First-principles data

Within r2SCAN+rVV10, the etch step (*Si)3CH + I(g) → (*Si)3C• + HI(g) (I• taking H) on 4H-SiC(000-1) with one H on each top C atom (lateral cell area of 0.98 nm²) (remark: on the hexagonally stacked one of this polytype's two terraces; without the halogen atom's spin-orbit coupling) is found to have a ΔZPE of reaction (separated reactants → separated products) of -0.15 eV. Within r2SCAN+rVV10, the etch step (*Si)2(*SiF)SiF → the surface without it + SiF2(g) (SiF2 leaving, with its neighbour's F; doped with As; As in place of a subsurface Si, two bonds from the site) on Si(100)-2×1 with the dangling bond of every dimer atom saturated by one F (periodic slab with a lateral area of 1.18 nm²) (remark: a state is metallic, and so sensitive to the k-mesh; for the first to leave a perfect terrace; for very heavy doping, and the dopant's effect is uncertain by about 0.1 eV) is found to have a ZPE correction to the reaction energy, separated products of -0.14 eV. The reaction Si-O + HBr → Si-Br + H-O of one molecule with one Si-O bond in fluorinated silicate glass (SiOF) containing 7 at.% F (Si36F8O68 cell) (one bond picked for low TS energy, r = 1.62 Å, attacked Si coordination: 1 F + 3 O, leaving O coordination: 2 Si, angle at leaving atom: 122°) was studied in r2SCAN+rVV10 (remark: the glass is a bond-switching model; the attacked bond doesn't fully break), where its ZPVE contribution to the reaction energy ΔEr (w.r.t. the gas-phase reactant and guest-free glass) equals 0.13 eV. The reaction O-H* + O-Y(OH)2* → (O)2Y(OH)* + H2O (condensation; following O-H* + YCp3 → O-Y(C5H5)2* + CpH and then O-Y(C5H5)2* + H2O → O-Y(C5H5)(OH)* + CpH and then O-Y(C5H5)(OH)* + H2O → O-Y(OH)2* + CpH; the grafted Y is bonded to two O and one OH of the surface) on amorphous SiO2 with 4.1 OH per nm² (1.45 nm² cell) was studied in r2SCAN+rVV10 (remark: a surface group had already gained or lost an atom, unlike in the equation; may be largely strain; one patch of a glass that a learned potential made; the starting fragment isn't quite the equation's), where its ZPE correction to the reaction energy, to the separated products equals -0.06 eV.